According to r²SCAN, against HSE06's band edges, interstitial H in Na3ReN3 [P21/c] has a defect's donor level, below the conduction-band bottom of 1.23 eV, a defect's deepest level, from the nearer band edge of 1.23 eV and a defect's acceptor level, above the valence-band top of 1.69 eV.